{"compound": "orthorhombic Co6Ti5Sc", "space_group": "Immm, no. 71", "method": "PET-OMat-S (machine-learned potential)", "bulk modulus [GPa]": 141}
{"compound": "Ni2Cu3Al3", "space_group": "P-62m", "method": "EAM (force field)", "bulk modulus [GPa]": 89}
{"compound": "Rb2KNaPb4Sb4", "space_group": "Cm", "method": "PET-MAD-S 1.6+D3(BJ) (machine-learned potential)", "bulk modulus [GPa]": 23}
{"compound": "tetragonal SnAg2BeS4", "space_group": "I-42m, no. 121", "method": "PET-OMat-S (machine-learned potential)", "bulk modulus [GPa]": 59}